Computed values

gaseous TeS, name: tellurium monosulfide by binary-encounter-Bethe (BEB) theory on G0W0 levels//ωB97X-D3(BJ) (remark: not checked against measurements) -> total electron-impact ionization cross section at 70 eV 9.32 Å², total electron-impact ionization cross section at 100 eV 8.45 Å², total electron-impact ionization cross section at 200 eV 6.07 Å², total electron-impact ionization cross section at 500 eV 3.29 Å², total electron-impact ionization cross section at 1000 eV 1.93 Å²